DFT results

Calculations on F3FeRb (Cmmm) with r²SCAN+U yield a net magnetization of 0.0 μ_B/atom. Measurements on F3FeRb (phase not stated) find a saturation moment per atom of 0.103 μB (1.46 K, weak spontaneous moment).